First-principles data

Formula  Symmetry  experimental value  Method  Result
CrO₃  R3  -  r2SCAN+rVV10  total magnetic moment per atom 0.00 μB per atom
AgAuBr₂  C2/m  -  r2SCAN+rVV10  formation energy -0.23 eV per atom
Ta4WSi3  I4/mcm  -  r2SCAN  formation energy -0.58 eV per atom
Al₂Co₄FeNb  P4/mmm  -  r2SCAN  ρ_calc 7.36 g/cc; E_hull (compound itself excluded from the hull) 37 meV/atom; cohesive energy (E_coh) 5.04 eV per atom; N(E_F) 0.34 per eV per atom
YPdZnSi2  I-4m2  -  r2SCAN  total magnetic moment per atom 0.00 μB per atom
K₂Se₃Ti  Cmc2₁  -  PBE  ρ_calc 3.23 g/cc; cohesive energy (E_coh) 3.73 eV per atom
Rh8Hg3Zn2Sn3  Pm-3m  -  r2SCAN  total magnetic moment per atom 0.00 μB per atom
AsPRu  Pmn2₁  AsPRu (phase not stated): band gap 0.8 eV  HSE06  calculated band gap E_g 1.01 eV